With r2SCAN+rVV10, we obtain for a 4-atom magnesium nucleus on the surface of monolayer WSe₂ (lowest-energy geometry found, no chemical reaction with the support) (remark: this method missed its lab check) a binding energy per atom against isolated adatoms (positive if bound) of 0.39 eV, an energy per atom relative to the bulk metal of 1.16 eV, a binding energy per atom against free atoms (positive if bound) of 0.65 eV and an energy to split into adsorbed clusters of 2 and 2 atoms of 0.84 eV. Calculations on 4-atom Sb cluster supported on α-cristobalite SiO₂(101) with a single-silanol density of 4.9 nm⁻² (lowest-energy geometry found, no chemical reaction with the support) with HSE06+D3(BJ)//r2SCAN+rVV10 (remark: the same calculation in r2SCAN+rVV10 missed its lab check) yield a binding energy per atom against isolated adatoms (positive if bound) of 2.17 eV, a binding energy per atom against free atoms (positive if bound) of 2.47 eV and an energy to split into adsorbed clusters of 2 and 2 atoms of 3.13 eV. Calculations on a 6-atom Co cluster on bare Si(100), with buckled dimers (p(2×2)) (lowest form found, unreacted with the surface) with HSE06+D3(BJ)//r2SCAN+rVV10 (remark: the same calculation in r2SCAN+rVV10 missed its lab check; an atom lies within the surface; a larger cell may hold a lower, longer shape; rests on an intact structure that is metastable against reacting with the surface; the program warned about an electronic state) yield a binding energy per atom against isolated adatoms (positive if bound) of 1.05 eV, a binding energy per atom against free atoms (positive if bound) of 3.12 eV and an energy to split into adsorbed clusters of 4 and 2 atoms of 0.87 eV. Calculations on a supported Ti_2 cluster on 1L HfS₂ (1T polytype) (lowest-energy geometry found, no chemical reaction with the support) with HSE06+D3(BJ)//r2SCAN+rVV10 (remark: the same calculation in r2SCAN+rVV10 missed its lab check) yield a binding energy per atom against isolated adatoms (positive if bound) of -0.09 eV, an energy to detach one atom as an isolated adatom of -0.19 eV and a binding energy per atom against free atoms (positive if bound) of 3.90 eV. With rev-vdW-DF2, we obtain for Ta 2-mer on monolayer hexagonal BN (lowest-energy geometry found, no chemical reaction with the support) (remark: the same calculation in r2SCAN+rVV10 missed its lab check) a binding energy per atom against isolated adatoms (positive if bound) of 2.41 eV, an energy to detach one atom as an isolated adatom of 4.81 eV, an energy per atom relative to the bulk metal of 5.16 eV and a binding energy per atom against free atoms (positive if bound) of 3.10 eV. Calculations on adsorbed Mo cluster of size n = 4 on W(110) (lowest-energy geometry found, no chemical reaction with the support) with RPBE (remark: the same calculation in r2SCAN+rVV10 missed its lab check) yield a binding energy per atom against isolated adatoms (positive if bound) of 0.22 eV, an energy to detach one atom as an isolated adatom of 0.50 eV, an energy per atom relative to the bulk metal of 0.38 eV, a binding energy per atom against free atoms (positive if bound) of 5.27 eV and an energy to split into adsorbed clusters of 2 and 2 atoms of 0.61 eV. Calculations on a 2-atom aluminum nucleus on the surface of monolayer MoS₂ (lowest-energy geometry found, no chemical reaction with the support) with HSE06+D3(BJ)//r2SCAN+rVV10 (remark: the same calculation in r2SCAN+rVV10 missed its lab check; the program warned about an electronic state) yield a binding energy per atom against isolated adatoms (positive if bound) of 0.06 eV and an energy to detach one atom as an isolated adatom of 0.11 eV. Calculations on adsorbed Ni cluster of size n = 6 on Cu(100) (lowest-energy geometry found, no chemical reaction with the support) with RPBE (remark: the same calculation in r2SCAN+rVV10 missed its lab check) yield a binding energy per atom against isolated adatoms (positive if bound) of 0.51 eV, an energy to detach one atom as an isolated adatom of 0.84 eV, an energy per atom relative to the bulk metal of 0.67 eV, a binding energy per atom against free atoms (positive if bound) of 3.46 eV and an energy to split into adsorbed clusters of 3 and 3 atoms of 1.29 eV. With RPBE, we obtain for a 6-atom Au cluster on Ru(0001), with a full layer of H in fcc hollows (lowest-energy geometry found, no chemical reaction with the support) (remark: the same calculation in r2SCAN+rVV10 missed its lab check; a larger cell may hold a lower, longer shape; rests on an intact structure that is metastable against reacting with the surface) a binding energy per atom against isolated adatoms (positive if bound) of 0.50 eV, an energy to detach one atom as an isolated adatom of 0.42 eV, an energy per atom relative to the bulk metal of 0.68 eV, a binding energy per atom against free atoms (positive if bound) of 1.78 eV, an energy to split into adsorbed clusters of 4 and 2 atoms of 0.10 eV and an energy to split into adsorbed clusters of 3 and 3 atoms of -0.32 eV. With PBEsol, we obtain for W_2 cluster on the clean MgO(100) surface (lowest-energy geometry found, no chemical reaction with the support) (remark: the same calculation in r2SCAN+rVV10 missed its lab check) a binding energy per atom against isolated adatoms (positive if bound) of 2.33 eV, an energy to detach one atom as an isolated adatom of 4.65 eV, an energy per atom relative to the bulk metal of 5.17 eV and a binding energy per atom against free atoms (positive if bound) of 3.97 eV. Calculations on a 5-atom titanium nucleus on the surface of monolayer WS₂ (lowest-energy geometry found, no chemical reaction with the support) with PBEsol (remark: the same calculation in r2SCAN+rVV10 missed its lab check; rests on an intact structure that is metastable against reacting with the surface) yield a binding energy per atom against isolated adatoms (positive if bound) of 1.70 eV, an energy to detach one atom as an isolated adatom of 2.20 eV, an energy per atom relative to the bulk metal of 1.62 eV, a binding energy per atom against free atoms (positive if bound) of 4.20 eV and an energy to split into adsorbed clusters of 3 and 2 atoms of 1.70 eV. With PBEsol, we obtain for Ti_3 on NH-terminated TiN(111), NH filling every site of the next N layer (minimum-energy geometry found, adsorbate–surface reaction allowed) (remark: the same calculation in r2SCAN+rVV10 missed its lab check; it reacts with the surface, and a lower structure may well be missing; an idealized termination) a binding energy per atom against isolated adatoms (positive if bound) of 1.54 eV, an energy per atom relative to the bulk metal of -1.31 eV and a binding energy per atom against free atoms (positive if bound) of 7.13 eV.